At the rigid-ion Morse (force field) level, MgO (space group P6$_{3}$mc, hexagonal) shows a bulk modulus of 122 GPa. In experiments on MgO (Fm-3m), the bulk modulus is 162.8 GPa (single crystal, adiabatic, ultrasonic). At the SevenNet-0 (machine-learned potential) level, BeNiO2 (space group P3m1) shows a lowest optical phonon at the zone centre (negative if imaginary) of 129.3 cm⁻¹. At the PBE+U level, TbCo₇O₁₂ (space group No. 204) shows a lattice constant a of 7.165 Å. According to PBE0@PBE, Y2TaNbO8 (space group P2) (at 4 GPa) has a theoretical smallest direct gap of 6.609 eV.